MgFe4Rh5(110) in P4/mmm, no. 123, 6.3 Å film by PBEsol => ⟨dNN⟩ 2.517 Å, vertical distance between the film's topmost and bottommost nuclei 4.675 Å, shortest nearest-neighbor distance 2.422 Å
RuOsTe4 in P2/m, (110) surface, 6.4 Å film by r2SCAN => ⟨dNN⟩ 2.559 Å, vertical distance between the film's topmost and bottommost nuclei 4.460 Å, shortest nearest-neighbor distance 2.527 Å
SrInClBr2 in P21/m, (010) surface, 9.4 Å film by HSE06 => ⟨dNN⟩ 2.960 Å, vertical distance between the film's topmost and bottommost nuclei 8.171 Å, shortest nearest-neighbor distance 2.844 Å
Sc4RhAu2Ag(11-20) in R-3m, no. 166, 7.1 Å film by r2SCAN => ⟨dNN⟩ 2.745 Å, vertical distance between the film's topmost and bottommost nuclei 4.861 Å, shortest nearest-neighbor distance 2.626 Å
Mn3Zn2Ga2(100) in C2/m, no. 12, 13.4 Å film by PBEsol => ⟨dNN⟩ 2.524 Å, vertical distance between the film's topmost and bottommost nuclei 12.57 Å, shortest nearest-neighbor distance 2.504 Å
Ta4W3Mo4(110) in C2/m, no. 12, 8.9 Å film by r2SCAN => ⟨dNN⟩ 2.653 Å, vertical distance between the film's topmost and bottommost nuclei 8.029 Å, shortest nearest-neighbor distance 2.561 Å
ScNbCo2(110) in P4/mmm, no. 123, 8.6 Å film by PBEsol => ⟨dNN⟩ 2.484 Å, vertical distance between the film's topmost and bottommost nuclei 6.793 Å, shortest nearest-neighbor distance 2.376 Å
ordered Mg0.2Cd0.2Zn0.6Te(010) in Cm, no. 8, 8.8 Å film by HSE06 => ⟨dNN⟩ 2.649 Å, vertical distance between the film's topmost and bottommost nuclei 7.296 Å, shortest nearest-neighbor distance 2.599 Å